First-principles data

A (001)-oriented film of Pd₈PtSn₂ (≈12-Å-thick layer, indices in the ordered crystal's lattice basis) was studied in PBEsol, where its work function φ equals 4.9 eV.

O₂Sb₃Sr₆ (101) in I4/mmm, No. 139 (14.6 Å slab) was studied in AM05 (remark: doubtful), where its work function φ equals 2.5 eV.

Within PBEsol, the (10-10) surface of Ca3Mg4 in P63/m (8.1 Å film) is found to have a work function φ of 2.9 eV.

Within r²SCAN, As₂Cu₂LaSr (11-20) in P-3m1, No. 164 (4.2 Å slab) is found to have a work function φ of 3.0 eV.

Ba₃NSn (11-20) in P6₃/mmc, No. 194 (15.1 Å slab) was studied in PBEsol, where its work function φ equals 2.3 eV.

Within PBEsol, the (100) surface of YCo2Ga2 in P4/nmm (6.0 Å film) is found to have a work function φ of 4.1 eV.

Within LDA, Ag₂CaMg₄ (001) in P4₂/mnm, No. 136 (9.1 Å slab) is found to have a work function φ of 3.2 eV.

CuGeSr (11-20) in P6₃/mmc, No. 194 (6.2 Å slab) was studied in LDA, where its work function φ equals 3.0 eV.

Within PBEsol, CaGe₂NiRu (100) in I-4m2, No. 119 (6.0 Å slab) is found to have a work function φ of 4.2 eV.

Within vdW-DF-C09, In₄IrLa (001) in Pmma, No. 51 (7.4 Å slab) is found to have a work function φ of 3.2 eV.

A (100)-oriented film of As₂HfNi (≈10-Å-thick layer with the outermost As substituted by Sb, indices in the ordered crystal's lattice basis) was studied in r²SCAN, where its work function φ equals 4.3 eV.

Within rVV10, a free-standing 2D crystal of Hf₂Se₁₀Sn₃ in C2/m, No. 12 (2 layers thick) is found to have a work function φ of 6.0 eV.